1. HfTaTc2 [Fm-3m]: r²SCAN states at the Fermi level per eV per atom of its element (Hf 5d) 0.24, states at the Fermi level per eV per atom of its element (Ta 5d) 0.29, states at the Fermi level per eV per atom of its element (Tc 4d) 1.10
2. SrAuZn2Si [I4mm, #107]: r²SCAN states at the Fermi level per eV per atom of its element (Sr 4d) 0.43, states at the Fermi level per eV per atom of its element (Au 5d) 0.062, states at the Fermi level per eV per atom of its element (Zn 3d) 0.007, states at the Fermi level per eV per atom of its element (Si 3p) 0.30
3. TiVAl [C2/m, #12]: r²SCAN states at the Fermi level per eV per atom of its element (Ti 3d) 0.61, states at the Fermi level per eV per atom of its element (V 3d) 0.57, states at the Fermi level per eV per atom of its element (Al 3p) 0.17
4. Hf2NbZn [P4/mmm, #123]: r²SCAN states at the Fermi level per eV per atom of its element (Hf 5d) 1.04, states at the Fermi level per eV per atom of its element (Nb 4d) 1.31, states at the Fermi level per eV per atom of its element (Zn 3d) 0.021
5. Fe3Al [I4/mmm]: r²SCAN states at the Fermi level per eV per atom of its element (Fe 3d) 0.51, states at the Fermi level per eV per atom of its element (Al 3p) 0.26
6. Pd8In2Se [Immm, #71]: r²SCAN states at the Fermi level per eV per atom of its element (Pd 4d) 0.34, states at the Fermi level per eV per atom of its element (In 5s) 0.081, states at the Fermi level per eV per atom of its element (In 5p) 0.29, states at the Fermi level per eV per atom of its element (Se 4p) 0.56
7. Ca3Rh2Zn3 [Pnma]: r²SCAN states at the Fermi level per eV per atom of its element (Ca 3d) 0.39, states at the Fermi level per eV per atom of its element (Rh 4d) 0.38, states at the Fermi level per eV per atom of its element (Zn 3d) 0.010
8. HfZr3Rh4 [P4/mmm]: r²SCAN states at the Fermi level per eV per atom of its element (Hf 5d) 0.67, states at the Fermi level per eV per atom of its element (Zr 4d) 0.99, states at the Fermi level per eV per atom of its element (Rh 4d) 0.72